Simulation summary

With r2SCAN, we obtain for an O atom (bonded to 2 Ga and 1 Zn; to 3 Ga and 1 Zn without the defect; 3.19 Å from the defect) at an O vacancy holding two H (charge +2; as one H on metal and a hydroxyl; the missing O was bonded to 2 Ga and 1 Zn; nearest metals Ga at 1.6 Å, Zn at 2.7 Å, Ga at 2.8 Å, Ga at 2.8 Å and Ga at 3.1 Å) in non-crystalline In–Ga–Zn oxide with [In]:[Ga]:[Zn] = 1:2:1 (remark: not checked against measurements; a learned potential made the glass; without the cell's charged background, about 0.2 eV higher per unit of positive charge; with the core hole its sign may differ) an initial-state ΔBE(O 1s) vs. the O mean in the defect-free film of 0.06 eV and an O 1s BE shift (initial state only, same atom, defective minus pristine) of -0.52 eV. Calculations on Si on the Hf site paired with Y at the Hf position in zircon-type hafnium silicate (charge -2, spin 1/2, about C1 symmetry, nucleus: Si with 3 O at 1.70 to 1.75 Å, part of the defect and with the most spin) with HSE06 yield a Voronoi spin population of the atom of 0.627 electrons, a s-orbital spin population in the atom's PAW sphere of 0.257 electrons, an atomic p spin population ρ_p (PAW sphere) of 0.157 electrons and a d-orbital spin population in the atom's PAW sphere of 0.003 electrons. Calculations on CCHC(O)O* dissociation to CCHCO* + O* at the (111) surface of platinum with harmonic transition-state theory on optB88-vdW//rev-vdW-DF2 (remark: the same calculation in rev-vdW-DF2 missed its lab check on barriers) yield a base-10 logarithm of the forward reaction rate constant in s⁻¹ at 200 °C of -1.0, a base-10 logarithm of the forward reaction rate constant in s⁻¹ at 300 °C of 1.5, a base-10 logarithm of the forward reaction rate constant in s⁻¹ at 400 °C of 3.2 and a log10 of the reverse rate constant in s⁻¹ at 300 °C, per site at unit coverages of 4.2. Calculations on diffusion of the interstitial N along the coincidence interface of tetragonal MoSi2(110) with N-terminated WC-type TaN(0001) (matched at 4:9 surface cells, rotated by 0.1°, TaN strained by 2.8% and 2.5%) with r2SCAN (remark: this method missed its lab check; an idealized interface; some host atoms leave their sites in the lowest form) yield a defect formation energy at the boundary minus that of the same defect in bulk MoSi2 of -3.65 eV. With HSE06, we obtain for Pt at the Te position in α-tellurium dioxide (remark: not converged with the cell's size; spin-orbit coupling matters here, and is left out; less sure for a partly filled d or f shell; the carriers may be the host's own; a charge may not be stable; the host's gap may be too narrow) a (-2/-4) defect level above the top of the valence band of 3.35 eV and a (-2/-4) defect level below the bottom of the conduction band of 0.85 eV. Calculations on Al at the B position paired with C at the B position in hexagonal boron nitride (at the measured lattice, charge 0, spin 1/2, about C1 symmetry, nucleus: N with 1 C at 1.43 Å and 2 B at 1.45 to 1.49 Å, 1.43 Å from the atom with the most spin) with DD-PBE0 on HSE06 geometries yield a ¹⁴N isotropic hyperfine coupling constant of -4.78 MHz, a dipolar hyperfine coupling T of ¹⁴N (A∥ = A_iso + 2T) of 1.03 MHz, a C_Q(¹⁴N) of 2.44 MHz and a Voronoi spin population of the atom of 0.021 electrons. With r2SCAN, we obtain for cleavage through a sheet of Sb on Rh sites in the (111) plane of cubic rhodium metal (space group Fm-3m) (4.0 Sb per nm² or 1 per 4 primitive cells of the plane, neutral cell, cut between atomic planes 2.19 Å apart, with Sb in the crystal before cleaving) a Sb Bader charge of 0.81 e, a shortest antimony-rhodium distance of 2.687 angstrom and a sheet-normal dilatation of 0.14 angstrom. Calculations on Gd-substituted Pbca ZrO2 (antipolar orthorhombic), Gd/(all cations) = 12.5%, compensating O vacancy site fraction = 3.12% (clamped to the polar phase's (111) plane at 0% biaxial strain, in its own lowest orientation, one quasi-random Zr28Gd4O62 cell) with LDA (remark: not checked against measurements; a more distorted form of the stress-free polar phase is lower) yield an energy relative to the polar orthorhombic Pca2_1 film of -19.6 meV per formula unit. Calculations on (Mg, Mo) co-doped layered hexagonal AlN with 6.25% Mg and 2.08% Mo on the cation sites, layers held flat (stress-free, one quasi-random Al44Mg3MoN48 cell) with HSE06 on r2SCAN+rVV10 geometries (remark: this method missed its lab check) yield a calculated band gap (counting any defect levels) of 1.4 eV. With RPBE//rev-vdW-DF2, we obtain for bond scission in adsorbed HfNBr3 yielding HfBr3* + N* on the Hf/N termination of HfN(100) (remark: no saddle, and the path may rise further) an energy barrier of the proposed pathway from the adsorbed reactant of 2.97 eV. Calculations on a 2-atom Ti cluster on bare β-Mo2N(001) (lowest form found, unreacted with the surface) with RPBE (remark: the same calculation in r2SCAN+rVV10 missed its lab check; rests on an intact structure that is metastable against reacting with the surface) yield an energy gain per atom on clustering of isolated adatoms (positive if clustering is favorable) of 0.22 eV and an energy required to detach a single atom from the cluster onto the bare surface as an isolated adatom of 0.45 eV. With r2SCAN, we obtain for a Ga atom (bonded to 4 O; 3.96 Å from the defect) at an O vacancy with one H 4.1 Å away (charge +1; as H on metal; the missing O was bonded to 3 Ga; the metals nearest to the vacant site are Ga at 2.2 Å, Ga at 2.6 Å, Ga at 2.9 Å, Ga at 3.1 Å and Ga at 3.1 Å) in amorphous InGaO_x (In/Ga = 1/5) (remark: not checked against measurements; a learned potential made the glass; without the cell's charged background, about 0.2 eV higher per unit of positive charge; with the core hole its sign may differ) an initial-state ΔBE(Ga 1s) vs. the Ga mean in the defect-free film of 0.22 eV and a Ga 1s BE shift (initial state only, same atom, defective minus pristine) of 0.07 eV. Calculations on the ligand transfer F* + SiFCl3 → Cl* + SiF2Cl2, which hands Cl to a top Zn atom (originally bonded to 4 F and 1 O) on fluorinated wurtzite ZnO(10-10), with 11.9 F per nm² (1.34 nm² cell) with HSE06-D3(BJ)//r2SCAN+rVV10 (remark: r2SCAN+rVV10 missed its lab check on barriers; the surface is metastable, as it has a lower form) yield an activation energy from the adsorbed state of 0.50 eV, an E_TS relative to the separated reactants of -0.05 eV, a backward barrier from the adsorbed product state of 1.54 eV and an overall activation barrier including product desorption (maximum energy increase from any state to a subsequent one) of 0.50 eV. With PBEsol on rescaled r2SCAN geometries, we obtain for the Ta-F pair (Ta on Cu's site and F on Cu's site) in cubic copper (space group Fm-3m) (108-site supercell) (remark: the same calculation in r2SCAN missed its lab check on indium's pairs in Cu and Ag; the interaction reaches far, so further shells and periodic images may matter) a binding energy E_b in the most energetically favorable arrangement identified (positive values indicate attraction) of 0.580 eV. With RPBE//r2SCAN+rVV10, we obtain for the reaction Ge-O-H* + GaMe3 → Ge-O-GaMe2* + CH4 (next cycle's ligand exchange; following O-H* + GeCl4 → O-GeCl3* + HCl and then O-GeCl3* + H2O → O-GeCl2(OH)* + HCl and then O-GeCl2(OH)* + H2O → O-GeCl(OH)2* + HCl and then O-GeCl(OH)2* + H2O → O-Ge(OH)3* + HCl; the grafted Ge is bonded to one O of the surface) on α-cristobalite SiO2(101) with 4.9 single silanols per nm² (1.63 nm² cell) (remark: not checked against measurements) an E_ads before reaction (negative = bound) of 0.20 eV, a reaction energy from separated reactants to separated products of -0.92 eV, an energy of the separated products relative to the separated reactants for the best site identified of -1.07 eV, an energy of reaction with all products still adsorbed, relative to the isolated reactants of -0.64 eV and a volatile by-product desorption energy of -0.29 eV. Calculations on the reaction ScCp2Cl* → Sc(cyclo[CCHCHCHCH])CpCl* + H* on Al/Sc-terminated Al3Sc(111) precovered with 15.3 Al per nm² (2.03 nm² cell) with rev-vdW-DF2 (remark: the surface itself rearranges) yield a transition-state C–H bond length for the bond being broken of 1.52 angstrom, an absolute value of the transition-state imaginary frequency, frozen slab of 1239 1/cm, a Bader charge on the adsorbate in the transition state (net) of -1.18 e and a ZPE difference between transition state and initial state of -0.21 eV. With r2SCAN+rVV10, we obtain for Be/Zr co-doped zinc-blende GaN (25% Be and 25% Zr, as fractions of cation sites) (stress-free, one quasi-random Ga24Be12Zr12N48 cell) a cell volume normalized per cation site of 22.71 Å³. With r2SCAN, we obtain for a Zn atom (bonded to 4 O; 3.04 Å from the defect) at interstitial H (charge -1; as H on metal; nearest metals Zn at 1.6 Å, Ga at 2.9 Å, In at 3.0 Å, Zn at 3.0 Å and In at 3.5 Å) in non-crystalline In–Ga–Zn oxide with [In]:[Ga]:[Zn] = 2:1:2 (remark: such values missed their lab check; a learned potential made the glass; usually not the lowest form at this charge) a ⁶⁷Zn NQCC (C_Q) of -21.2 MHz and an EFG tensor asymmetry of 0.43. Calculations on a Ge monovacancy paired with the O interstitial in zinc blende SiGe (space group F-43m) (an ordered alloy, charge 0, C2v symmetry, local vibrational mode: the highest of 5, an asymmetric Si-O-Si stretch) with HSE06 at r2SCAN's lattice yield a harmonic wavenumber for a supercell of 64 lattice sites with single-k-point sampling of 848 1/cm. Calculations on the splitting of adsorbed H2 into 2 adsorbed hydrogen atoms on the molybdenum (321) surface carrying 1.8 C6H6 species per square nanometer (1.67 nm² cell) with harmonic transition-state theory on RPBE//rev-vdW-DF2 yield a log10 of the reverse rate constant in s⁻¹ at 300 °C, per site at unit coverages of 2.7 and a log10 of the reactive sticking probability at 300 °C, assuming no blocking by the layer of -1.7. Calculations on an O atom (bonded to O) of intact adsorbed O3 on fluorinated monoclinic HfO2(-111) surface (18.3 F/nm²) (coverage 0.76 per nm²) with PBEsol ΔSCF on r2SCAN+rVV10 geometries (remark: not checked against measurements; the surface is metastable, as it has a lower form; less sure, as electrons probably drifted into a level that the hole pulls down) yield an O 1s BE shift (reference: O attached to O in O3 vapor) of -1.53 eV. Calculations on the reaction Zr(CH2)* → Zr* + CH2* on Al-terminated D023-ZrAl3(110) with r2SCAN+rVV10//rev-vdW-DF2 (remark: this method puts whole depositions too far uphill) yield a ΔE of reaction with adsorbates at infinite separation of 0.05 eV. Calculations on Na_1 on Ni(100) with RPBE yield a minimum adatom–Ni distance in the ground-state adsorption geometry of 2.98 angstrom, an adatom height at the lowest-energy site, relative to the outermost atom of the clean surface of 2.39 angstrom, a net atomic charge from Bader analysis at the most stable site of 0.79 e and an unsigned Hirshfeld spin moment of the adatom in its ground-state adsorption site of 0.05 μB. With PBE0-D3(BJ) on r2SCAN+rVV10 geometries, we obtain for the reaction Ca-O + H2 → Ca-H + H-O of one molecule with one Ca-O bond in CaMgSi2O6 glass (at one 2.33 Å bond picked as typical, with the attacked Ca bonded to 8 O, and the leaving O to 1 Si, 1 Mg and 2 Ca at angles of 84°, 91° and 140° to the bond) (remark: not checked against measurements; a learned potential made the glass; the search is unsure in glasses with a metal) a pre-reaction complex (PRC) formation energy from the free gas molecule and the empty glass host of 0.51 eV.